Calculated properties

Formula & Symmetry & System & Theory & Remark & Result \\
\hline
Ti5AlSb2 & I4/mcm & (110) surface, ending in Ti2Sb2 over 2 Ti & r2SCAN meta-GGA & - & WF 4.0 eV \\
beta-Si$_3$N$_4$ & P6$_3$/m & C$_{N}$-C$_{N}$ complex & PBE0 & - & (−2/0) defect level above the top of the valence band 3.78 eV \\
W$_2$MoSe$_6$ & P$\bar{6}$m2 & Nb$_{Mo}$ center, in the growth environment that most promotes this defect & r²SCAN+rVV10 with HSE06 band edges & - & defect formation enthalpy with the Fermi energy at midgap -0.31 eV \\
high-temperature La$_2$WO$_6$ & - & W$_{i}$ center & r²SCAN with HSE06 band edges & - & number of unpaired electrons in the +6 charge state 0.00; number of unpaired electrons in the +5 charge state 1; number of unpaired electrons in the +4 charge state 0.00; number of unpaired electrons in the +3 charge state 1; number of unpaired electrons in the +2 charge state 2; number of unpaired electrons in the +1 charge state 1 \\
YNiGa$_2$(021) slab & Cmcm & Y termination above Ga & r2SCAN meta-GGA & - & WF 3.6 eV \\
Zn$_{0.25}$Mg$_{0.75}$TiO$_3$ & R$\bar{3}$ & chemically disordered alloy & HSE06 hybrid DFT & - & theoretical energy band gap 5.1 eV \\
Zn4TeSe3 & P-43m & (100) surface, ending in half a plane of Zn over TeSe, from the bulk band edges & HSE06 hybrid DFT & - & conduction band minimum below the vacuum level 3.5 eV \\
h-BN & P63/mmc & neutral B vacancy, B-rich & r²SCAN+rVV10 & - & formation energy without structural relaxation 10.78 eV; change in total magnetic moment 1 μ_B \\
Ba$_2$La$_2$CoTe$_2$O$_{12}$(01$\bar{1}$2) slab & R$\bar{3}$ & LaO termination above O & r²SCAN+U & - & theoretical surface band gap 2.64 eV \\
CaAl$_2$O$_4$(101) slab & P2$_1$/m & AlO termination above AlO$_3$, from the bulk band edges & r2SCAN meta-GGA & - & IP 6.0 eV \\
Ba2SrTeO6 & R-3 & (01-12) surface, ending in O over 2 Ba, from the bulk band edges & r2SCAN meta-GGA & - & IP 4.5 eV \\
Co2FeSi & Fm-3m & Co and Fe on each other's sites, charge: 0 & r2SCAN meta-GGA & - & energy required to interchange two atoms on nearby lattice sites 0.66 eV \\
LuNi$_{0.75}$Mn$_{0.25}$O$_3$ & Pnma & chemically disordered alloy & r²SCAN+U & - & mixing energy -35.1 meV per atom; mixing enthalpy interaction parameter -0.937 eV per shared site; net spin magnetization 0.35 μB per atom; calculated density 8.95 g/cm3; departure of the cell volume from Vegard's law (positive if larger) -0.4 % \\
Si$_2$N$_2$O & Cmc2$_1$ & V$_{Si}$-V$_{N}$ complex & HSE06 hybrid DFT & v_N–v_Si can rearrange into a lower defect; v_N(0) can rearrange into a lower defect; v_N can rearrange into a lower defect; v_Si can rearrange into a lower defect & pairing energy (neutral pair from neutral constituents, energy cost of separating the pair) 4.80 eV \\
SmEr3S6 & P21/m & (100) surface, ending in S over Er, from the bulk band edges & HSE06 hybrid DFT & 4f levels left out & conduction band minimum below the vacuum level 3.8 eV \\
Cu$_2$CdGeSe$_3$S & Cm & Se$_{S}$ center, in the growth environment that most promotes this defect & r²SCAN with HSE06 band edges & - & E$_{form}$ at the VBM (q = 0) -0.05 eV \\